DFT results

| compound | symmetry | case | method | remark | result |
|---|---|---|---|---|---|
| 5H-CaAlSi | P-6m2 | As substituting for Si (site 3 of 3), 1 in 20 | DFT-HSE06 | - | density of states within about 0.4 eV of the Fermi energy 0.243 states/eV per atom |
| Ba2Ag4Bi3Sb | C222 | Mn substituting for Bi (5-fold site), 1 in 9 | DFT-PBEsol | - | density of states within about 0.4 eV of the Fermi energy 0.357 states/eV per atom; DOS spin polarization near EF -8.79 %; cell spin magnetic moment 4.733 μB; highest spin magnetic moment among all atomic sites 4.182 μB |
| Zr2CuAu3 | P4mm | - | DFT-PBEsol | - | density of states within about 0.4 eV of the Fermi energy 0.513 states/eV per atom |
| La2Cu4AlSn3 | P-4m2 | - | DFT-HSE06 | - | density of states within about 0.4 eV of the Fermi energy 0.321 states/eV per atom |
| Ni3Si4 | R-3m | - | DFT-r2SCAN | - | density of states within about 0.4 eV of the Fermi energy 0.299 states/eV per atom |
| HfWZn4 | F-43m | - | WC | doubtful: the average over energy may be far from the value at the Fermi level itself, and can even change the other way | density of states within about 0.4 eV of the Fermi energy 0.659 states/eV per atom |
| HfTi7N8 | Cmmm | - | DFT-HSE06 | - | density of states within about 0.4 eV of the Fermi energy 0.334 states/eV per atom |
| Co3PdNi | R3m | Fe substituting for Co (next to 9 Co and 3 Ni), 4.76% Fe | DFT-r2SCAN | - | density of states within about 0.4 eV of the Fermi energy 0.919 states/eV per atom; DOS spin polarization near EF -68.23 %; highest spin magnetic moment among all atomic sites 3.124 μB |
| Ta2W2SSe7 | P3m1 | neutral V_{W} (next to 6 Se), supercell size: 48 atoms | HSE06+D3(BJ) | - | density of states within about 0.4 eV of the Fermi energy 0.381 states/eV per atom |
| CaSc2Zr3N6 | P-1 | - | DFT-HSE06 | - | density of states within about 0.4 eV of the Fermi energy 0.173 states/eV per atom |
| Nb6FeSn | Pm-3 | Al substituting for Fe, 1 in 4 | DFT-r2SCAN | - | density of states within about 0.4 eV of the Fermi energy 0.965 states/eV per atom; DOS spin polarization near EF 15.70 %; highest spin magnetic moment among all atomic sites 2.737 μB |
| Y8GeAs3Te4 | R-3m | P_{Te} (site 1 of 2), substitution level 1/8 | DFT-r2SCAN | - | density of states within about 0.4 eV of the Fermi energy 0.284 states/eV per atom |
| PdAu3Al | C2/m | neutral V_{Pd}, supercell size: 30 atoms | DFT (LDA) | - | density of states within about 0.4 eV of the Fermi energy 0.314 states/eV per atom |
| Mg2CuAl | P4mm | - | DFT-HSE06 | - | density of states within about 0.4 eV of the Fermi energy 0.268 states/eV per atom |
| Au2SeSO8 | P-4 | - | SOGGA | doubtful: the average over energy may be far from the value at the Fermi level itself, and can even change the other way | density of states within about 0.4 eV of the Fermi energy 0.441 states/eV per atom |
| Zr6BiSb | Pm-3 | Cd substituting for Bi, 1 in 4 | r2SCAN+SOC | - | density of states within about 0.4 eV of the Fermi energy 1.217 states/eV per atom |